DFT results

Task: estimate the SCAN result for intermetallic NiIr7 (Fm-3m, no. 225).
Answer: magnetic moment 0.3 μB per atom

Q: What does MS-B86bl give for Ti3WO8 (Immm)?
A: The magnetic moment is 0.2 μB per atom.

Task: estimate the GAM result for CHfNNb (R3m, no. 160).
Answer: ΔE_f -0.5 eV/atom

Q: What does RPA@r²SCAN give for CF2Sc2 (P-3m1, no. 164)?
A: The ΔE_f is -2.6 eV/atom.

Task: estimate the DFT (r2SCAN) result for BrClF2Pb2 (P4mm, no. 99) (remark: doubtful).
Answer: direction-averaged hole mass m_h (harmonic mean) 1.237 m₀

Q: What does MACE-MPA-0 (machine-learned potential) give for aluminum gallium selenide (AlGaSe5) (I-4, no. 82) (remark: without LO-TO splitting)?
A: The highest phonon wavenumber at q = 0 (without LO–TO splitting) is 319 cm⁻¹.

Q: What does hybrid DFT (HSE06) give for sodium manganese tin chloride (Na2MnSnCl6) (R3, no. 146)?
A: The largest local spin magnetic moment μ_spin is 4.620 Bohr magnetons.

Q: What does DFT (r2SCAN) give for calcium lanthanum niobium oxide (Ca2LaNbO6) (I4/m, no. 87)?
A: The ΔE_f is -3.2 eV/atom.

Q: What does hybrid DFT (HSE06) give for gallium oxide (GaO) (I4/mmm, no. 139)?
A: The theoretical minimum direct energy gap is 2.827 eV.

Task: estimate the DFT (PBEsol) result for Cu5Mg (R32).
Answer: ρλ along the c-axis 8.026 10⁻¹⁶ Ω m²

Q: What does optPBE-vdW give for C3S2 (Cmce) (at 2 GPa)?
A: The mean atomic volume is 19 Å3/atom.

Q: What does r²SCAN+rVV10 give for BaCO3 (R3m) (+1% biaxial strain in the (0001) plane) (remark: doubtful: it relaxed to a cell whose proportions differ from the given one's by over 8%)?
A: The energy relative to the unstrained structure is 0.864 meV/atom and the mean in-plane normal stress in the tension-positive convention is 0.941 GPa.

Q: What does MACE-MPA-0 (machine-learned potential) give for intermetallic TaZn3 (P-6m2, no. 187)?
A: The elastic tensor component C44 is 39.91 GPa, the ν_VRH is 0.397, the v_L (polycrystal) is 3.519 km/s, the polycrystalline shear wave velocity is 1.457 km/s and the Θ_D (elastic) is 195.8 K.

Q: What does DFT (PBEsol) give for strontium gold germanide (Sr2Au3Ge) (R-3m, no. 166) (+0.75% biaxial strain in the (0001) plane) (remark: without LO-TO splitting)?
A: The highest phonon wavenumber at q = 0 (without LO–TO splitting) is 155 cm⁻¹.

Q: What does PBEsol0 give for ordered In0.5Ga0.5VO4 (C2/m, no. 12) (remark: doubtful: it includes the strain energy of another functional's geometry)?
A: The energy of mixing ΔE_mix (reference states: InVO4 and GaVO4, both in space group Cmcm) is -0.830 meV/atom.

Q: What does MS-PBEl give for magnesium iron nickel carbide (MgFeNi2C) (P4/mmm, no. 123) (-1.5% uniaxial strain along [100], other dimensions held)?
A: The magnetic moment is 0.4 μB per atom.

Q: What does HISS give for CoGa2Se4 (I-42m) (+1.5% biaxial strain in the (001) plane)?
A: The mean atomic volume is 24 Å3/atom.

Q: What does r²SCAN-L give for HgPb3STe3 (Pm, no. 6)?
A: The mean atomic volume is 38 Å3/atom.

Q: What does PET-MAD-S 1.6 (machine-learned potential) give for ordered ZnS0.25Se0.5Te0.25 (Pmm2, no. 25) (+1.2% shear strain between [100] and [010])?
A: The energy relative to the unstrained structure is 0.199 meV/atom and the τ is 0.231 GPa.

Experiment gives ScCo2Sn (Fm-3m) a saturation moment per atom of 0.255 μB (at 4.2 or 5 K).
Q: What does DFT-LDA give for ScCo2Sn (Fm-3m)?
A: The magnetic moment is 0.3 μB per atom.

Q: What does HISS give for niobium platinum silicide (Nb2PtSi2) (Immm, no. 71)?
A: The theoretical band gap is 0.0 eV.

Task: estimate the r²SCANh result for calcium silver telluride (CaAg2Te2) (P-3m1, no. 164).
Answer: mean atomic volume 28 Å3/atom

Q: What does DFT (PBEsol) give for SSeSr6Te4 (C2/m, no. 12)?
A: The direction-averaged hole mass m_h (harmonic mean) is 0.371 m₀, the G_VRH is 24.40 GPa, the aggregate Young's modulus Y (VRH) is 60.66 GPa, the maximum zone-centre phonon frequency ω_max of the modelled cell is 191.0 cm⁻¹, the energy of mixing ΔE_mix (reference states: Sr3SeTe2 and Sr3STe2, both in space group P-3m1) is 1.084 meV/atom and the ν_VRH is 0.243.

Q: What does HISS give for CaIn2SnO6 (R3) (at 3 GPa)?
A: The theoretical minimum direct energy gap is 4.687 eV.